bare Cu(100) surface, ordered monolayer of the phosphonic acid C4H11O3P (R-PO(OH)2 → RPO3* + H2, R = butyl), molecular coverage 4.51 nm⁻², 2 per periodic cell; optB88-vdW on rev-vdW-DF2 geometries (remark: not checked against measurements); ΔE_rxn per molecule (vs uncoated surface + gas, negative if favourable): -1.51 eV